Calculated properties

When ZrSnSe₄ (P2/m) is calculated with PBE+D3(BJ), the theoretical density is 5.781 g/cm³, the ⟨d_NN⟩ is 2.698 Å, the a-axis lattice constant is 5.972 Å, the unit cell dimension b is 3.773 Å, the length of lattice vector c is 6.708 Å and the angle β between the conventional lattice vectors a and c is 92.19 °. We ran DFT-PBEsol on V₂TaTiC₄ (C2/m) and found that its theoretical density is 8.183 g/cm³, its ⟨d_NN⟩ is 2.086 Å, its a-axis lattice constant is 9.955 Å, its unit cell dimension b is 3.010 Å, its length of lattice vector c is 5.210 Å and its angle β between the conventional lattice vectors a and c is 100.1 °. When Cd₆S₅Se (P3m1) is calculated with DFT-PBEsol, the theoretical density is 4.987 g/cm³, the ⟨d_NN⟩ is 2.534 Å, the a-axis lattice constant is 4.154 Å, the length of lattice vector c is 20.36 Å and the mean bond length between the Cd site and its 4 nearest neighbours is 2.545 Å. When CsMgI3 (P63/mmc) is calculated with DFT-r2SCAN, the theoretical density is 4.255 g/cm³, the ⟨d_NN⟩ is 3.170 Å, the a-axis lattice constant is 8.298 Å, the length of lattice vector c is 7.039 Å and the mean bond length between the Mg site and its 6 nearest neighbours is 2.925 Å. When Co3NiSi8 (Pm-3m) (-3% biaxial strain in the (110) plane) is calculated with DFT-PBE, the theoretical density is 5.125 g/cm³, the ⟨d_NN⟩ is 2.272 Å, the shortest center-to-vertex distance in the Co coordination polyhedron is 2.269 Å, the maximum first-shell Co–neighbour separation r_max is 2.315 Å and the lattice strain Δd/d_0 of the (110) planes is 2.344 %. When SbAl₃N₄ (P-43m) is calculated with DFT (LDA), the theoretical density is 4.473 g/cm³, the ⟨d_NN⟩ is 1.957 Å, the a-axis lattice constant is 4.580 Å and the mean bond length between the Sb site and its 4 nearest neighbours is 2.192 Å. When Sc₂YAlO₆ (P-6m2) is calculated with DFT-PBEsol, the theoretical density is 4.137 g/cm³, the ⟨d_NN⟩ is 2.012 Å, the a-axis lattice constant is 3.453 Å, the length of lattice vector c is 11.73 Å and the mean bond length between the Y site and its 5 nearest neighbours is 2.101 Å. We ran DFT-r2SCAN on PbZnSSe (P4/mmm) and found that its theoretical density is 6.807 g/cm³, its ⟨d_NN⟩ is 2.780 Å, its a-axis lattice constant is 4.103 Å, its length of lattice vector c is 5.559 Å and its mean bond length between the Zn site and its 6 nearest neighbours is 2.861 Å. We ran rev-vdW-DF2 on Al₃B₃N₅As (Amm2) and found that its theoretical density is 2.796 g/cm³, its ⟨d_NN⟩ is 1.623 Å, its a-axis lattice constant is 6.447 Å, its unit cell dimension b is 3.028 Å, its length of lattice vector c is 15.72 Å and its mean bond length between the As site and its 2 nearest neighbours is 1.835 Å. We ran DFT-PBE on MgZnGe₂O₄ (Pm) and found that its theoretical density is 3.778 g/cm³, its ⟨d_NN⟩ is 1.934 Å, its a-axis lattice constant is 5.477 Å, its unit cell dimension b is 3.221 Å, its length of lattice vector c is 7.646 Å and its angle β between the conventional lattice vectors a and c is 103.1 °. When MoCo (P-6m2) is calculated with DFT-PBEsol, the theoretical density is 10.06 g/cm³, the ⟨d_NN⟩ is 2.589 Å, the a-axis lattice constant is 2.661 Å, the length of lattice vector c is 4.168 Å and the mean bond length between the Co site and its 12 nearest neighbours is 2.625 Å. When Zr₂VCN₂ (P-3m1) is calculated with DFT-PBE (remark: doubtful), the theoretical density is 6.701 g/cm³, the ⟨d_NN⟩ is 2.222 Å, the a-axis lattice constant is 3.198 Å, the length of lattice vector c is 7.652 Å and the mean bond length between the Zr site and its 6 nearest neighbours is 2.289 Å.